First-principles data

At the HSE06 hybrid DFT level, a neutral Ca vacancy in CaHg2 (space group P6/mmm) (36-atom cell) shows a mean density of states in a window of roughly ±0.4 eV centred on E_F of 0.411 states/eV per atom. According to DD-PBE0, K2NaMnCl6 (space group I4/m) (remark: doubtful) has a calculated largest eigenvalue gap in the neighborhood of the Fermi level of 2.691 eV. At the HSE06 hybrid DFT level, imiterite Ag2HgS2 shows a calculated lowest direct bandgap of 1.480 eV. According to DFT (PBEsol), the (010) surface of CrIrNi (space group P2_1/m) (6.2-Å-thick slab) has a workfunction of 5.33 eV. According to r²SCAN+SOC, a V_Sr^{×} center in SrY3In4 (space group P4/mmm) (pure-element reservoirs, 32-atom supercell) has a formation energy of 1.42 eV. According to EAM (force field), the (100) surface of Ag4Al5 (space group P-1) (4.0-Å-thick slab) has a surface energy of 1.23 J/m2. At the PBEsol+DMFT level, Mn3Ga4 (space group R-3m) shows a largest paramagnetic-state d-shell local moment at long times of 2.709 Bohr magnetons and a largest instantaneous d-shell magnetic moment of 3.065 Bohr magnetons. At the r²SCAN+D3(BJ) level, the (001) surface of HfMoGe (space group Pnma) (12.4-Å-thick slab) shows a workfunction of 4.35 eV.